DFT results

Compound	Symmetry	Case	Method	Remark	Result
WMoAl2(110) surface	P4mm	9.1 Å slab	r2SCAN meta-GGA	-	surface energy per unit area 2.0 J/m^2
Zn6S5Se	Pm	-	DFT (PBEsol)	-	computed largest energy gap near the Fermi level 1.788 eV; computed energy gap between occupied and unoccupied states 1.788 eV
3C-SiC	F-43m	Mg-for-Si substitution, sublattice concentration 1/27	r2SCAN+D3(BJ)-ATM	-	ΔE_sub 4.4 eV
InGa3Se4	-	sheet	HSE06 hybrid DFT	doubtful	VBM depth below vacuum 6.4 eV
Ba2Pd4AuSb3	P-4m2	neutral missing Sb atom (5-fold site), 30-site supercell, all Δμ = 0 relative to the elemental phases	HSE06 hybrid DFT	doubtful: it includes the strain energy of another functional's geometry	ΔEf 2.2 eV
K3InBr4	I4/mmm	(100) surface, 6.5 Å film	r2SCAN meta-GGA	-	EA 1.3 eV
MgGeP2	I-42d	Mn-for-Ge substitution, sublattice concentration 1/8	DFT (PBEsol)	-	computed energy gap between occupied and unoccupied states 0.000 eV
ScMoO2(11-20) surface	R-3m	4.5 Å slab	DFT (PBEsol)	doubtful: a missing or small moment may come from starting with too little spin, or none	workfunction 2.9 eV
RbIF	-	(101) film, thickness ≈ 8 Å, indices referred to the ordered cell	HSE06 hybrid DFT	-	computed band-gap energy 2.6 eV
Bi4Sb2SeTe8	Cm	sheet, 2L	sX-LDA	-	computed smallest direct gap 0.760 eV
VRuTe3	R-3	-	HISS	-	density of states N(E) averaged over approximately EF ± 0.4 eV 0.447 states/eV per atom; spin polarisation of the electronic states near the Fermi level 7.35 %; highest spin moment of any atom 2.720 Bohr magnetons
CoPSe	P21/c	-	DFT-LDA	-	computed energy gap between occupied and unoccupied states 0.000 eV
half-Heusler TiNiGe	F-43m	(110) surface, 5.9 Å film	r2SCAN meta-GGA	-	⟨dNN⟩ 2.371 Å; slab thickness between the outermost nuclei 3.937 Å; closest atom–atom distance 2.356 Å
ScRu2Ge2	I4/mmm	-	vdW-DF-cx	-	bulk elastic modulus 154 GPa
HfZrMoZn(110) surface	F-43m	9.3 Å slab	v2-sregTM	-	workfunction 4.3 eV
CdInAsS(11-20) surface	R3m	10.6 Å slab	HISS	doubtful: it includes the strain energy of another functional's geometry	surface energy per unit area 0.5 J/m^2
VW3N4	Pmm2	Mo-for-W substitution (site 1 of 3), sublattice concentration 1/12	HSE06 hybrid DFT	doubtful: the cell isn't fully relaxed	ΔE_sub -0.5 eV
BiAlTe3(010) surface	P21/m	16.6 Å slab	DFT (PBEsol)	-	surface energy per unit area 0.2 J/m^2
Ga3AlP3As	Pmm2	neutral missing Ga atom (site 2 of 3), supercell of 32 atoms	r2SCAN meta-GGA	doubtful: the moment doesn't fit the electron count, so bands are partly filled on this k-mesh	net spin magnetisation per cell 1.667 Bohr magnetons; highest spin moment of any atom 0.348 Bohr magnetons
Ag12InSn3	P4/mmm	neutral missing Sn atom (site 1 of 2), supercell of 32 atoms	r2SCAN meta-GGA	doubtful	density of states N(E) averaged over approximately EF ± 0.4 eV 0.316 states/eV per atom
Ca2Pd2Ga(010) surface	C2/c	8.5 Å slab	HSE06 hybrid DFT	doubtful: it includes the strain energy of another functional's geometry	surface energy per unit area 1.0 J/m^2
NiNb2S6	C2/m	-	rVV10	-	density of states N(E) averaged over approximately EF ± 0.2 eV 0.186 states/eV per atom; G_VRH 23.64 GPa; Hill-averaged Young's modulus 60.67 GPa; Poisson's ratio νH in the Hill approximation 0.283
Sr3CaRh2Ag2N2	Fmmm	-	r2SCAN meta-GGA	-	formation energy -0.5 eV atom⁻¹
FePt2Ni(100) surface	I-4m2	9.3 Å slab	HISS	-	computed band-gap energy 0.0 eV